Formula; Symmetry; Case; lab value; Theory; Remark; Result
TiSeS; R-3m, No. 166; (4,4) superlattice; -; GFN1-xTB (tight binding); -; mean density of states in a window of roughly ±0.4 eV centred on EF 1.594 states/eV per atom
1T-PtSe2; P-3m1; -; PtSe2 (1T, P-3m1): band gap 0.62 eV (film, bilayer, scanning tunneling spectroscopy); HSE06+D3(BJ); -; calculated energy band gap 0.00 eV
ordered MnCoPtAl0.5Ga0.5; Pmn21, No. 31; (2,2) superlattice; -; PET-OMat-S (machine-learned potential); -; volume per atom 13.4 A^3/atom
Ca4Zn2Al intermetallic; R-3m, No. 166; -; -; PBEsol; -; volume per atom 27.0 A^3/atom
Ta3Nb3GaPt intermetallic; R3, No. 146; (1,1) superlattice; -; PET-OMAD-S (machine-learned potential); -; K0 184 GPa
GeSSe; C2/m, No. 12; -; -; SCAN+rVV10; -; direction-averaged hole mass mh (harmonic mean) 1.491 mₑ
Ba3PtPd4Au4 intermetallic; C2/m, No. 12; (1,1) superlattice; -; r2SCAN; -; volume per atom 21.6 A^3/atom
La2AgAuIn6 intermetallic; P4mm, No. 99; (2,2) superlattice; -; PET-OMAD-S (machine-learned potential); -; volume per atom 25.0 A^3/atom
ordered LaCoSi1.5Ge1.5; Pmm2, No. 25; (1,1) superlattice; -; PET-OMat-S (machine-learned potential); -; volume per atom 17.9 A^3/atom
WV2Re2Al; Pm; 2 + 2 superlattice; -; MACE-MPA-0 (machine-learned potential); -; formation energy per atom 0.02 eV atom⁻¹
ordered Fe2TiSi0.5Ge0.5; P4/mmm, No. 123; (1,1) superlattice; -; SCAN+rVV10; doubtful: it includes the strain energy of another functional's geometry; formation energy per atom -0.59 eV atom⁻¹
PdAg2Au2; Pmmm; 1 + 1 superlattice; -; EAM (force field); -; K0 147 GPa